Formula; System; Method; Remark; ⁷¹Ga NMR quadrupolar coupling parameter C_Q [MHz]; Electric field gradient asymmetry parameter
amorphous InGaZnO4 cooled from the melt at 270 K/ps; "Ga atom (bonded to 4 O; 2.36 Å from the defect) at an O vacancy holding two H (charge +2; as one H on metal and a hydroxyl; the missing O was bonded to 1 In, 1 Ga and 2 Zn; nearest metals Ga at 1.8 Å, In at 2.1 Å, Zn at 2.4 Å, Zn at 2.5 Å and In at 3.5 Å)"; DFT-r2SCAN; "such values missed their lab check; a learned potential made the glass; the sign means little, as η is near 1"; -11.8; 0.97